Simulation summary

RuIr3 (I4/mmm, #139), Fe at the Ir position (site 2 of 2), substituted fraction x = 1/24
functional: r²SCAN+rVV10
remark: doubtful
net spin moment of the cell: 2.912 μB

Fe7NiB4 (Amm2, #38), neutral Fe monovacancy (site 2 of 5), 36-atom host supercell
functional: DFT-LDA
density of states within about 0.4 eV of the Fermi level: 0.850 states/eV per atom
spin polarisation near the Fermi level: -17.82 %
net spin moment of the cell: 36.17 μB
largest spin moment on one atom: 2.057 μB

La2ZrPd9 (P4/mmm, #123), neutral Zr on the La site, 24-atom host supercell
functional: vdW-DF-cx
density of states within about 0.4 eV of the Fermi level: 0.174 states/eV per atom

Ta2NiS4 (P-3m1, #164)
functional: PBEsol+SOC
density of states within about 0.2 eV of the Fermi level: 0.564 states/eV per atom
largest spin moment on one atom: 0.384 μB
largest orbital moment on one atom, in size: 0.038 μB

HBiSe2O6 (Cc, #9), free-standing 2D crystal, 1L
functional: SCAN
remark: doubtful
ionization potential: 6.49 eV

MgNiP2O7 (C2)
functional: DD-RSH-CAM
calculated widest gap near the Fermi level: 9.005 eV
calculated gap between filled and empty levels: 9.005 eV
largest spin moment on one atom: 1.861 μB

Pd5HgSe (P4/mmm, #123), Te at the Se position, substituted fraction x = 1/4
functional: HSEsol
density of states within about 0.4 eV of the Fermi level: 0.242 states/eV per atom

V3Mo3Sn2 (R32, #155)
functional: mBEEF
density of states within about 0.4 eV of the Fermi level: 0.563 states/eV per atom

SrCu2In5(010) (C2/m, #12), slab thickness = 7.8 Å
functional: DFT-LDA
remark: doubtful: it includes the strain energy of another functional's geometry
surface energy: 0.94 J/m²

ZrPtS3Te (P3m1, #156)
functional: r²SCAN+D3(BJ)
calculated band gap: 0.25 eV

Ir (P63/mmc), (0001) surface, 15.5 Å film
functional: WC
work function: 5.65 eV
lab value: Ir (fcc, Fm-3m): work function 5.03 eV (thermal work function)

Zr3CuP (Cmcm)
functional: PET-OMAD-S (machine-learned potential)
volume: 19.1 Å³ per atom